{"formula": "CsKZn2As2 (cesium potassium zinc arsenide)", "sg": "P-3m1", "case": "(11-20) facet, 8.4 Å thick film", "xc": "r²SCAN+D4+SOC", "remark": "doubtful: it includes the strain energy of another functional's geometry", "surface energy [J/m2]": 0.5}